Q: What does G0W0+BSE give for Cl5N2P (P1, #1)?
A: The binding energy of the lowest Q = 0 exciton is 3.043 eV, the photon energy of the first optically allowed exciton resonance is 5.006 eV and the 589 nm refractive index with excitonic contributions included is 1.536.

Q: What does HSE06+BSE give for H3PO4 (Cm) (at 2 GPa)?
A: The binding energy of the lowest Q = 0 exciton is 1.209 eV and the 589 nm refractive index with excitonic contributions included is 1.634.
In the lab, H3PO4 (P21/c) at ambient pressure shows a refractive index of 1.504 (at 589 nm, middle principal value).

Q: What does HSE06+BSE give for hexagonal lanthanum oxide (+2.4% shear strain between [0001] and [1-100]) (remark: doubtful)?
A: The binding energy of the lowest Q = 0 exciton is 0.476 eV and the 589 nm refractive index with excitonic contributions included is 2.201.
When unstrained La2O3 (P-3m1) is measured, the refractive index is 2.03 (at 589 nm, only one index listed).

Task: estimate the HSE06+BSE result for F3K3O3Te (R3, #146) (-1.5% biaxial strain in the (0001) plane).
Answer: binding energy of the lowest Q = 0 exciton 2.612 eV and photon energy of the first optically allowed exciton resonance 3.134 eV

Task: estimate the G0W0+BSE result for Cs2NaInF6 (cesium sodium indium fluoride) (Fm-3m, #225).
Answer: binding energy of the lowest Q = 0 exciton 2.266 eV, photon energy of the first optically allowed exciton resonance 7.402 eV and 589 nm refractive index with excitonic contributions included 1.500

Task: estimate the HSE06+BSE result for thionyl chloride (P2_1/c, #14) (at 4 GPa).
Answer: binding energy of the lowest Q = 0 exciton 1.514 eV, photon energy of the first optically allowed exciton resonance 3.417 eV and 589 nm refractive index with excitonic contributions included 2.106

Q: What does HSE06+BSE give for alpha-krypton difluoride (I4/mmm, #139) (at 4 GPa)?
A: The binding energy of the lowest Q = 0 exciton is 3.943 eV and the photon energy of the first optically allowed exciton resonance is 2.504 eV.

Task: estimate the HSE06+BSE result for C4H9NO2Se (P-1, #2) (+1% uniaxial strain along [010]).
Answer: binding energy of the lowest Q = 0 exciton 2.039 eV, photon energy of the first optically allowed exciton resonance 4.230 eV and 589 nm refractive index with excitonic contributions included 1.829